| Formula | Symmetry | System | Theory | Remark | Substitution energy [eV] |
|---|---|---|---|---|---|
| Ge3Si3N8 | R3 | Ga_{Ge}, site fraction 1/6 | PBEsol | - | 0.8 |
| Ca6Pd5 | C2/m | Cu_{Pd} (site 1 of 3), site fraction 1/15 | r2SCAN | - | 1.4 |
| HfAuIn | P-6m2 | Ag_{Au}, site fraction 1/12 | PBEsol | - | 0.6 |
| γ-TeO2 | - | Ti_{Te}, site fraction 1/8 | HSE06 | - | -5.9 |
| Cs2PdSb2 | C2/c | Cu_{Pd}, site fraction 1/6 | HSE06 | doubtful: it includes the strain energy of another functional's geometry | 1.5 |
| Pb5Zn5Se8Te2 | P1 | S substituting for Se (site 8 of 8), 1 in 16 | BEEF-vdW | doubtful: it includes the strain energy of another functional's geometry | -0.1 |
| cubic perovskite SrSiO3 | - | Ge_{Si}, site fraction 1/8 | MACE-MPA-0 (machine-learned potential) | - | 2.7 |
| chalcopyrite AgAlTe2 | - | Zn_{Ag}, site fraction 1/8 | r2SCAN+rVV10 | doubtful: it includes the strain energy of another functional's geometry | 0.9 |
| MgHgZnS3 | C2 | Sb_{Hg}, site fraction 1/5 | r2SCAN | - | 1.7 |
| LaCoGa6 | P4/mmm | Ge_{Ga} (next to 2 Co and 3 Ga), site fraction 1/24 | r2SCAN+SOC | doubtful: it includes the strain energy of another functional's geometry | 0.2 |
| K2NiF4-type Ca2SiO4 | I4/mmm | Sn substituting for Ca, 1 in 10 | r2SCAN | - | 5.8 |
| 1T-PtS2 | - | Ca_{Pt}, site fraction 1/9 | HSE06 | doubtful: it includes the strain energy of another functional's geometry | 0.3 |
| alpha-TiPd | - | Zr_{Ti}, site fraction 1/16 | r2SCAN+SOC | doubtful: it includes the strain energy of another functional's geometry | -0.1 |
| chalcopyrite ZnGeAs2 | - | P_{Zn}, site fraction 1/16 | r2SCAN | doubtful | 3.3 |
| SrVP2O8 | C2/m | N_{O} (site 2 of 3), site fraction 1/24 | PBEsol | - | 4.7 |
| TiCu2Sb | P4/mmm | As substituting for Sb, 1 in 8 | r2SCAN+D3(BJ) | - | -0.4 |
| ZnCd3Se4 | P-43m | In substituting for Zn, 1 in 4 | SevenNet-0+D3(BJ) (machine-learned potential) | - | 0.1 |
| CdCN2 | R-3m | Ti_{Cd}, site fraction 1/16 | MACE-MPA-0+D3(BJ) (machine-learned potential) | - | -3.0 |
| ZrSn3S5Se3 | P3m1 | Te substituting for S (site 3 of 5), 1 in 15 | r2SCAN+rVV10 | doubtful: it includes the strain energy of another functional's geometry | 1.3 |
| chalcopyrite CuBSe2 | - | Ga_{B}, site fraction 1/8 | r2SCAN+D3(BJ) | - | -1.1 |
| CaLaPd4Ge2 | P-6m2 | Sn_{Ge}, site fraction 1/8 | HSE06 | - | -0.1 |
| La5P4S | C2/m | Se_{P} (site 1 of 2), site fraction 1/12 | rSCAN | doubtful: it includes the strain energy of another functional's geometry | -1.1 |
| chalcopyrite ZnSnP2 | - | S_{P}, site fraction 1/16 | MACE-MPA-0 (machine-learned potential) | - | -0.6 |
| TiNbCo8Cu2 | Cm | Pd_{Cu} (next to 12 Co, 3 Cu and 1 Nb), site fraction 1/6 | r2SCAN | doubtful | -0.8 |
| Zr2CoNiSb2 | Fdd2 | Pt_{Co}, site fraction 1/4 | PET-OMat-S (machine-learned potential) | - | 0.1 |
| K2Mg3SiP4 | C2 | Sb_{Mg} (site 1 of 3), site fraction 1/9 | HSE06 | - | 3.9 |
| Zr3TaWC5 | R3m | V substituting for Zr (site 3 of 3), 1 in 12 | HSE06 | doubtful: the result may have an error that comes from the set-up or the analysis | 1.3 |
| PtPd9Ag2 | P4/mmm | Zn_{Ag}, site fraction 1/4 | SevenNet-l3i5 (machine-learned potential) | - | -1.3 |
| antiferrodistortive SrTiO3 | - | Ru_{Ti}, site fraction 1/8 | HSE06 | doubtful: it includes the strain energy of another functional's geometry | 6.9 |
| YBiO2I2 | - | Br_{I} (next to 1 Bi, 4 I, 4 O and 4 Y) in a sheet, site fraction 1/8 | r2SCAN+D3(BJ) | - | -0.6 |
| Sr5CaZn6 | C2/m | Hf substituting for Sr (site 3 of 3), 1 in 15 | HSE06 | doubtful | 0.7 |
| ZnSnSb2 | I-42d | Be_{Zn}, site fraction 1/8 | r2SCAN+SOC | doubtful: it includes the strain energy of another functional's geometry | 0.4 |